We ran HSE06 on Ta on Si's site in 4H-SiC (P63mc) (in its lowest form at each charge) (remark: not checked against measurements) and found that its lowest eigenvalue of the elastic dipole tensor in charge state -1, with the Fermi level at the VBM (positive for lattice expansion) is 8.2 eV, its second-largest principal value of the elastic dipole tensor Pij at q = -1 with the Fermi level at the valence band edge (positive sign for expansion) is 15.9 eV and its most positive principal value of the elastic dipole tensor for charge state -1, Fermi level pinned at the VBM (positive for an expansive defect) is 15.9 eV.